Calculated properties

r2SCAN gives Sc6TeSe5 (P-6m2, hexagonal) an E_surf for the lowest-energy termination of the most easily formed face of 0.71 J m-2 and a Φ (lowest-energy face, lowest-energy termination) of 3.82 eV. r2SCAN+rVV10 predicts that Sc5Zn2Sb (I4/mcm) has an E_surf for the lowest-energy termination of the most easily formed face of 1.17 J m-2. r2SCAN gives Y4C (P-3m1, trigonal) an E_surf for the lowest-energy termination of the most easily formed face of 0.69 J m-2 and a Φ (lowest-energy face, lowest-energy termination) of 3.54 eV. r2SCAN+rVV10 gives PtScGe (Pnma, orthorhombic) an E_surf for the lowest-energy termination of the most easily formed face of 1.59 J m-2.